At the PBEsol level, FeMoCo16 (C2/m) shows a DOS within ~0.4 eV of EF of 1.246 states/eV per atom, a spin polarization near the Fermi level of -43.37 % and a maximum site-projected spin moment of 2.580 Bohr magnetons.
At the HISS level, CsCl-type FeAl (remark: doubtful: the cells may be in different spin or electronic states, so their differences needn't come from the stated change) shows a net magnetic moment μ of 0.88 Bohr magnetons per atom.
According to HSE06@PBE, a 2D slab of CdF2 has a valence band maximum below the vacuum level of 10.34 eV.
At the PBEsol level, ordered CdS0.25Se0.5Te0.25 (P4/mmm) shows a DOS within ~0.2 eV of EF of 0.209 states/eV per atom.
At the PET-OMAD-S (machine-learned potential) level, ScHf2N3 (P-3m1) shows a volume per atom of 11.3 Å3/atom.
According to HSE06, CdSiN2 (I-42d) (-1.2% biaxial strain in the (001) plane) has a volume per atom of 11.7 Å3/atom.
At the r²SCAN+SOC level, TiRh7 (Fm-3m) (+2% biaxial strain in the (110) plane) shows a volume per atom of 14.2 Å3/atom.
At the WC level, Cs2TlRhF6 (Fm-3m) shows a volume per atom of 18.9 Å3/atom.
According to GFN1-xTB (tight binding), Ga4Al3As7 (C2) (C2 order with 62% unlike pairs) has a frequency of the lowest Γ-point optical mode (negative values denote imaginary frequencies) of 61.44 cm^-1.
At the PBEsol level, CoNiAg (P3m1) shows a ρ_calc of 9.875 g/cm3, a ⟨dNN⟩ of 2.466 angstrom, a unit-cell edge length a of 2.623 angstrom, a unit-cell parameter c of 6.362 angstrom and a mean bond length between the Ag site and its 12 nearest neighbours of 2.671 angstrom.
According to CHGNet 0.3.0 (machine-learned potential), Cs3Rb2CuBiSb (R3m) has a volume per atom of 43.2 Å3/atom.
At the PBE+U level, Na2Ni5Ge4O14 (P-1) shows a volume per atom of 12.7 Å3/atom.
According to PBEsol, CoMn (P4/mmm) has a DOS within ~0.4 eV of EF of 1.257 states/eV per atom, a polycrystalline shear modulus in the Voigt-Reuss-Hill approximation of 172.7 GPa, a Hill Young's modulus EH of 420.8 GPa, a maximum site-projected spin moment of 1.485 Bohr magnetons, an isotropic Poisson ratio (VRH) of 0.218 and a longitudinal sound velocity vl (polycrystalline) of 7.205 km/s.
According to PBEsol+DMFT, Ti2IrPtNi2Ga2 (P-4m2) has a calculated band-gap energy of 0.00 eV.
According to rev-vdW-DF2, Nb2ZrSeTe5 (P3m1) (-1.2% biaxial strain in the (0001) plane) has a DOS within ~0.2 eV of EF of 0.686 states/eV per atom, a strain energy Es of 2.848 meV atom⁻¹ and a mean in-plane normal stress in the tension-positive convention of -1.337 GPa.
At the LDA level, CS2 (P4_2/mnm) (at 4 GPa) shows a volume per atom of 18.4 Å3/atom.
At the MACE-MPA-0 (machine-learned potential) level, Y2NiZnO6 (R-3) shows an elastic tensor component C44 of 25.45 GPa, an isotropic Poisson ratio (VRH) of 0.415, a longitudinal sound velocity vl (polycrystalline) of 5.650 km/s, a polycrystalline shear wave velocity of 2.155 km/s and a Debye temperature from elastic wave velocities of 325.7 K.
According to r2SCAN, MgAu5Ag2 (I4/mmm) has a DOS within ~0.2 eV of EF of 0.276 states/eV per atom.
According to LDA, C8H4P2 (P2_1/c) has a hole eff. mass (directional harmonic avg.) of 1.672 m_e.
According to SCAN+rVV10, In6TeSe2S3 (P3m1) has a calculated band-gap energy of 0.24 eV.
At the evGW0@r²SCAN level, MgAl10O16 (R3m) (+1.6% uniaxial strain along [1-100]) shows a calculated lowest direct band-gap energy E_dir of 7.924 eV.
According to PBEsol, MgZn5Se2Te4 (P3m1) (+1.2% biaxial strain in the (0001) plane) has a calculated band-gap energy of 0.77 eV.
According to PBEsol, Cd3MnS3Se (Amm2) (+1% biaxial strain in the (001) plane) has a volume per atom of 24.7 Å3/atom.
According to r2SCAN, YNiAl3 (Pnma) (+1.5% uniaxial strain along [010]) has a calculated band-gap energy of 0.00 eV.